Calculated properties

Task: estimate the GGA-PBEsol result for PbZn$_2$HgS$_4$ (space group I$\bar{4}$2m) (remark: doubtful: the cell is unstable against strain in DFT).
Answer: elastic stiffness c11 69.84 GPa, elastic stiffness c12 51.23 GPa, elastic stiffness c13 54.81 GPa, elastic stiffness c33 84.31 GPa and elastic stiffness c44 -6.45 GPa

Q: What does PET-OMAD-S (machine-learned potential) give for MgZr$_2$Ir$_3$ (space group P4/mmm) (remark: doubtful: the cell is unstable against strain in DFT)?
A: The elastic stiffness c11 is 187.3 GPa, the elastic stiffness c12 is 226.2 GPa, the elastic stiffness c13 is 113.0 GPa, the elastic stiffness c33 is 255.6 GPa and the elastic stiffness c44 is 75.26 GPa.

Task: estimate the PET-MAD-S 1.6 (machine-learned potential) result for ScHfAg4 (space group P4/mmm).
Answer: elastic stiffness c11 111.6 GPa, elastic stiffness c12 111.9 GPa, elastic stiffness c13 74.55 GPa, elastic stiffness c33 170.4 GPa and elastic stiffness c44 50.11 GPa

Q: What does GGA-PBEsol give for Cu$_4$SnSb (space group P4/mmm) (remark: doubtful: the cell is unstable against strain in DFT)?
A: The elastic stiffness c11 is 97.84 GPa, the elastic stiffness c12 is 123.4 GPa, the elastic stiffness c13 is 76.37 GPa, the elastic stiffness c33 is 264.2 GPa and the elastic stiffness c44 is 29.37 GPa.

Q: What does PET-MAD-S 1.6+D3(BJ) (machine-learned potential) give for NaHgPS4 (space group I-4) (remark: doubtful: the cell is unstable against strain in DFT)?
A: The elastic stiffness c11 is 31.94 GPa, the elastic stiffness c12 is 27.62 GPa, the elastic stiffness c13 is 24.81 GPa, the elastic stiffness c33 is 28.28 GPa and the elastic stiffness c44 is -17.92 GPa.

Q: What does PET-OMat-S (machine-learned potential) give for Zr3NiIn2 (space group P-3m1) (remark: doubtful: the cell is unstable against strain in DFT)?
A: The elastic stiffness c11 is 134.0 GPa, the elastic stiffness c12 is 114.2 GPa, the elastic stiffness c13 is 74.85 GPa, the elastic stiffness c33 is 165.9 GPa and the elastic stiffness c44 is 7.41 GPa.

Task: estimate the PET-OMAD-S (machine-learned potential) result for Cu$_2$Ga (space group P$\bar{3}$m1).
Answer: elastic stiffness c11 192.4 GPa, elastic stiffness c12 109.4 GPa, elastic stiffness c13 64.67 GPa, elastic stiffness c33 213.2 GPa and elastic stiffness c44 22.34 GPa

Task: estimate the MACE-MPA-0 (machine-learned potential) result for CaMgAsBr (space group P4/nmm).
Answer: elastic stiffness c11 54.15 GPa, elastic stiffness c12 20.07 GPa, elastic stiffness c13 17.09 GPa, elastic stiffness c33 49.64 GPa and elastic stiffness c44 -46.55 GPa

Task: estimate the GGA-PBEsol result for Fe$_4$Pd$_5$ (space group I4/mmm) (remark: doubtful: the cell is unstable against strain in DFT).
Answer: elastic stiffness c11 167.2 GPa, elastic stiffness c12 251.6 GPa, elastic stiffness c13 169.8 GPa, elastic stiffness c33 228.2 GPa and elastic stiffness c44 77.42 GPa

Task: estimate the HISS result for Mn2Sn (space group I4/mmm) (remark: doubtful).
Answer: elastic stiffness c11 28.91 GPa, elastic stiffness c12 38.28 GPa, elastic stiffness c13 59.03 GPa, elastic stiffness c33 69.94 GPa and elastic stiffness c44 43.33 GPa

Q: What does GGA-PBEsol give for VMnGa2 (space group F-43m) (remark: doubtful: the cell is unstable against strain in DFT)?
A: The elastic stiffness c11 is 138.8 GPa, the elastic stiffness c12 is 204.0 GPa and the elastic stiffness c44 is -9.45 GPa.

Task: estimate the PET-OMat-S (machine-learned potential) result for AgCu (space group Pm$\bar{3}$m).
Answer: elastic stiffness c11 109.8 GPa, elastic stiffness c12 112.5 GPa and elastic stiffness c44 63.18 GPa

Q: What does PET-OMAD-S (machine-learned potential) give for LaLi4Ag2 (space group I4/mmm)?
A: The elastic stiffness c11 is 31.77 GPa, the elastic stiffness c12 is 36.29 GPa, the elastic stiffness c13 is 18.96 GPa, the elastic stiffness c33 is 73.25 GPa and the elastic stiffness c44 is 5.80 GPa.

Task: estimate the GGA-PBEsol result for tetragonal scheelite lutetium niobate (remark: doubtful: the cell is unstable against strain in DFT).
Answer: elastic stiffness c11 281.9 GPa, elastic stiffness c12 131.0 GPa, elastic stiffness c13 73.02 GPa, elastic stiffness c33 229.5 GPa and elastic stiffness c44 32.95 GPa

Q: What does SevenNet-l3i5 (machine-learned potential) give for NaRbSeO$_4$ (space group I$\bar{4}$)?
A: The elastic stiffness c11 is 35.72 GPa, the elastic stiffness c12 is 17.32 GPa, the elastic stiffness c13 is 17.42 GPa, the elastic stiffness c33 is 22.98 GPa and the elastic stiffness c44 is -5.44 GPa.

Q: What does MACE-MPA-0 (machine-learned potential) give for Mn$_3$SnAs (space group P$\bar{4}$m2) (remark: doubtful: it relaxed to a cell whose proportions differ from the given one's by over 8%)?
A: The elastic stiffness c11 is 69.95 GPa, the elastic stiffness c12 is 60.74 GPa, the elastic stiffness c13 is 43.39 GPa, the elastic stiffness c33 is 53.07 GPa, the elastic stiffness c44 is -14.58 GPa and the Γ-point frequency of the computational cell's topmost phonon branch is 273.1 cm^-1.